Calculated properties

B on Si's site near the interface of SiO2 on Si(001), 0.6 Å into the Si from interface 1 | HSE06 (remark: one site in one model; this method missed its lab check) | energy of the 0/-1 charge transition level above the valence-band maximum of silicon: 0.64 eV